Simulation summary

compound; symmetry; method; contrast of the reflectance between polarisations at 350 nm [points]
hexagonal ordered Sr0.5Ca1.5Cd; P6/mmm, #191; r2SCAN meta-GGA; 12